| formula | symmetry | case | method | result |
|---|---|---|---|---|
| Ni2CoGa | F-43m | - | DFT (PBEsol) | ΔEf -0.17 eV per atom |
| PtSnS2Se2 | #164 | +2% (0001) biaxial strain, out-of-plane dimension fixed | HSE06+D3(BJ) | theoretical minimum direct band gap 1.444 eV; E_strained − E_unstrained 10.81 meV/atom; average in-plane normal stress (+ tensile, − compressive) 3.987 GPa |